Simulation summary

With HISS, we obtain for La₂Ni₂Al intermetallic in Immm a calculated bandgap of 0.00 eV.
With HSE06, we obtain for Zr3MoC2N2 in P-6m2 a calculated bandgap of 0.00 eV.
Calculations on cadmium oxide in I4/m (uniaxially strained by +2.4% along [100]) with DD-r2SCANH yield a calculated bandgap of 2.12 eV. In experiments on unstrained CdO (Fm-3m), the optical gap is 2.5 eV.
Calculations on Ga₂Tl₂S₃Te in P3m1 (P = 0.5 GPa) with HSE06+D3(BJ) yield a calculated bandgap of 0.71 eV.